DFT results

compound  symmetry  method  magnetic moment [μB per atom]
chalcopyrite AgInS2  I-42d  DFT (r2SCAN)  0.00